Within PBEsol, GeNi₃Pt₃Si₂ (#119) (under biaxial strain of -0.75% in the (001) plane) is found to have an ε_zz (z normal to the (001) plane) of 0.888 %.
Within PBE, Na₃NbO₈ (#121) (under biaxial strain of +2% in the (001) plane) is found to have an ε_zz (z normal to the (001) plane) of -2.007 %.
Within PBEsol, C₂TaW (#123) (under biaxial strain of -1.2% in the (001) plane) is found to have an ε_zz (z normal to the (001) plane) of 0.436 %.
Ag₂NiSn (#129) (under biaxial strain of -4.5% in the (001) plane) was studied in PBEsol, where its ε_zz (z normal to the (001) plane) equals 8.446 %.
Within rVV10, zinc monoxide (#123) (under biaxial strain of -1.2% in the (001) plane) is found to have an ε_zz (z normal to the (001) plane) of -0.154 %.
Within PBEsol, GeSc2Te4 (I-4m2) (+2.4% biaxial strain in the (001) plane) is found to have an ε_zz (z normal to the (001) plane) of -0.475 %.
InPS₄ (#82) (under biaxial strain of +2% in the (001) plane) was studied in PBE, where its ε_zz (z normal to the (001) plane) equals -2.030 %.
Within PBEsol, InN₄Sc₂Y (#119) (under biaxial strain of +1.5% in the (001) plane) is found to have an ε_zz (z normal to the (001) plane) of -0.945 %.
O₂PbZn (#129) (under biaxial strain of +1% in the (001) plane) was studied in PBEsol, where its ε_zz (z normal to the (001) plane) equals -1.069 %.
Co₃Fe₇NiPd₃ (#99) (under biaxial strain of +2.4% in the (001) plane) was studied in PBE, where its ε_zz (z normal to the (001) plane) equals -3.532 %.
stannite-type CZGeSe (under biaxial strain of +1.5% in the (001) plane) was studied in PBEsol, where its ε_zz (z normal to the (001) plane) equals -1.908 %.
Within PBEsol, Al₄CoNi₃ (#123) (under biaxial strain of +0.75% in the (001) plane) is found to have an ε_zz (z normal to the (001) plane) of -0.957 %.
Within r2SCAN, Ge₂Ni₂Th (#139) (under biaxial strain of -0.75% in the (001) plane) is found to have an ε_zz (z normal to the (001) plane) of 0.738 %.
BaCaMn₂O₆ (#123) (under biaxial strain of +1% in the (001) plane) was studied in PBE (remark: not the ground state), where its ε_zz (z normal to the (001) plane) equals -0.722 %.
NiZr₂ (#140) (under biaxial strain of +2.4% in the (001) plane) was studied in LDA, where its ε_zz (z normal to the (001) plane) equals -2.576 %.
GeMoSi (#62) (under biaxial strain of +2.4% in the (001) plane) was studied in PBEsol, where its ε_zz (z normal to the (001) plane) equals -1.089 %.
GaN₆Sc₅ (#123) (under biaxial strain of +1% in the (001) plane) was studied in PBEsol, where its ε_zz (z normal to the (001) plane) equals -0.599 %.
Within PBE, Ir5Sn7 (I4mm) (-1.5% biaxial strain in the (001) plane) is found to have an ε_zz (z normal to the (001) plane) of 1.196 %.
Within PBEsol, tetragonal diruthenium trisilicide (under biaxial strain of +0.75% in the (001) plane) is found to have an ε_zz (z normal to the (001) plane) of -0.617 %.
KNi₂Se₂ (#139) (under biaxial strain of -1% in the (001) plane) was studied in PBEsol, where its ε_zz (z normal to the (001) plane) equals 1.452 %.
Within PBE, β1-NiZn (under biaxial strain of +3% in the (001) plane) is found to have an ε_zz (z normal to the (001) plane) of -4.792 %.
O₉Sr₃Ti₂Zr (#123) (under biaxial strain of -1.5% in the (001) plane) was studied in PBE, where its ε_zz (z normal to the (001) plane) equals 0.859 %.
Al2AsSb (P-4m2) (-2% biaxial strain in the (001) plane) was studied in PBE, where its ε_zz (z normal to the (001) plane) equals 1.852 %.
Within PBE, Cd₂Co₃Cu₃N₂ (#115) (under biaxial strain of +0.8% in the (001) plane) is found to have an ε_zz (z normal to the (001) plane) of -0.776 %.
NbTa (#129) (under biaxial strain of -1% in the (001) plane) was studied in PBE, where its ε_zz (z normal to the (001) plane) equals 1.257 %.
Within PBE, CaO₆SrTi₂ (#99) (under biaxial strain of -1.5% in the (001) plane) is found to have an ε_zz (z normal to the (001) plane) of 4.550 %.
Li₄N₂Sr (#141) (under biaxial strain of -0.5% in the (001) plane) was studied in PBEsol, where its ε_zz (z normal to the (001) plane) equals 0.215 %.
Al₂NiRh (#123) (under biaxial strain of -2.4% in the (001) plane) was studied in PBEsol, where its ε_zz (z normal to the (001) plane) equals 3.613 %.
Ba₂O₆TaTi (#123) (under biaxial strain of -2.25% in the (001) plane) was studied in PBE, where its ε_zz (z normal to the (001) plane) equals 1.606 %.
Within PBE, defect chalcopyrite zinc indium telluride (under biaxial strain of -1.6% in the (001) plane) is found to have an ε_zz (z normal to the (001) plane) of 1.470 %.
BaHf₂O₆Sr (#123) (under biaxial strain of -0.8% in the (001) plane) was studied in PBE, where its ε_zz (z normal to the (001) plane) equals 0.377 %.
Within PBEsol, Al₄CoRh₂Ru (#99) (under biaxial strain of -1.5% in the (001) plane) is found to have an ε_zz (z normal to the (001) plane) of 1.172 %.